Computed values

## gas-phase ligand exchange MoH2Cp2 + BCl3 → MoHCp2Cl + BHCl2
ωB97M-V//ωB97X-D3(BJ) results
remark: not checked against measurements
activation enthalpy ΔH‡ at 298 K for the singlet pathway from isolated reactants: 35.4 kJ mol⁻¹

## gas-phase reaction NiCp2 + H2O → NiCp(OH) + CpH
ωB97M-V//PBE0-D3(BJ) results
remark: not checked against measurements; unsure, as CCSD(T) disagrees; the barrier from the reactants' complex may be much higher
enthalpy of activation at 298 K (one step, relative to separated reactants): 104.8 kJ mol⁻¹
ΔG‡ (298 K, 1 bar), one step, relative to separated reactants: 143 kJ mol⁻¹
ΔG‡ (500 K, 1 bar), one step, relative to separated reactants: 170 kJ mol⁻¹
ΔG‡ (700 K, 1 bar), one step, relative to separated reactants: 197 kJ mol⁻¹

## gas-phase reaction SiH3OCH(CH3)2 → CH3CHCH2 + SiH3OH
PBE0-D3(BJ) results
remark: the same calculation in ωB97M-V missed its lab check on main-group barriers
single-step activation enthalpy at 298 K: 241.5 kJ mol⁻¹
entropy change on activation at 298 K and 1 bar, one step: 5 J/(mol K)

## the gas-phase reaction HMe-amd → CH3NCCH2 + CH3NH2, HMe-amd: N,N'-dimethylacetamidine
r²SCAN+rVV10//PBE0-D3(BJ) results
remark: the same calculation in ωB97M-V missed its lab check on main-group barriers
single-step activation enthalpy at 298 K: 297.3 kJ mol⁻¹

## gas-phase formation of Ti(SiH3)Cl3 and SiH3Cl from TiCl4 and Si2H6 by silylation
ωB97M-V//ωB97X-D3(BJ) results
remark: not checked against measurements
activation enthalpy ΔH‡ at 298 K for the singlet pathway from isolated reactants: 166.3 kJ mol⁻¹

## gas-phase reaction In(NEt2)3 → InH(NEt2)2 + EtN=CHMe
CCSD(T)//PBE0-D3(BJ) results
remark: not checked against measurements
single-step enthalpy barrier at 298 K: 145.5 kJ mol⁻¹

## the gas-phase reaction B(OtBu)3 + NH3 → B(NH2)(OtBu)2 + tBuOH
PBE0-D3(BJ) results
remark: not checked against measurements; the barrier from the reactants' complex may be much higher
enthalpy of activation at 298 K (one step, relative to separated reactants): 104.0 kJ mol⁻¹
entropy change from separated reactants to the transition state of one step (298 K, 1 bar): -158 J/(mol K)

## gas-phase reaction HfCl3(NHMe) → HfHCl3 + HN=CH2
CCSD(T)//PBE0-D3(BJ) results
remark: not checked against measurements; the saddle lies below the separated products
single-step enthalpy barrier at 298 K: 188.5 kJ mol⁻¹